First-principles data

When Fe2O5Y2 (P4_2/m) is calculated with r2SCAN (remark: doubtful), the wavenumber of the lowest-lying optical phonon at the Brillouin zone centre (negative if imaginary) is -1653 cm^-1. We ran HSE06 on Sc2W2BC2 (P1) (-0.8% biaxial strain in the (001) plane) and found that its V/N is 13 Å³/atom. We ran PBEsol on AuBa2BrSe2 (R-3m) and found that its me* is 0.55 m₀. When MgCd2Zn2O5 (P1) (-1% biaxial strain in the (001) plane) is calculated with r2SCAN, the energy difference ΔE with respect to the unstrained lattice is 0.774 meV atom⁻¹ and the mean in-plane stress (negative in compression) is -0.875 GPa. We ran LDA on MnRhNiGa (Pmmm) (remark: without LO-TO splitting) and found that its highest phonon wavenumber at q = 0 (without LO–TO splitting) is 276 cm^-1. When V2Cu5Pd (P-4m2) is calculated with LDA, the V/N is 12 Å³/atom. We ran PBEsol on Hf4Mn (Ibam) (biaxially strained by -1% in the (001) plane) and found that its unit-cell parameter a is 5.723 Å, its lattice parameter b is 12.51 Å, its c-axis length is 5.401 Å, its crystallographic density Dx is 13.21 g cm⁻³, its mean nearest-neighbour distance is 2.621 Å and its smallest first-neighbour distance of hafnium is 2.551 Å. We ran PBEsol on As2CuIn3Se2 (P-4m2) and found that its Hill-averaged shear modulus GH is 23.63 GPa, its Hill-averaged Young's modulus is 62.52 GPa, its C11 is 98.97 GPa, its C12 is 31.19 GPa, its C13 is 48.45 GPa and its C33 is 75.52 GPa. When AuCo8Hf3 (R3m) is calculated with rMS-RPBEl (remark: doubtful: it includes the strain energy of another functional's geometry), the formation energy from the elements is -0.4 eV per atom. When BiCr7O12 (C2/m) is calculated with PBE+U, the magnetic moment per atom is 1.1 Bohr magnetons per atom. We ran OFR2 on Ta3Nb4Co6 (R-3m) (+1.5% biaxial strain in the (0001) plane) and found that its density of states N(E) averaged over approximately EF ± 0.4 eV is 1.037 states/eV per atom. When C4SiTi2V (P3m1) is calculated with r2SCAN, the density of states N(E) averaged over approximately EF ± 0.2 eV is 0.411 states/eV per atom.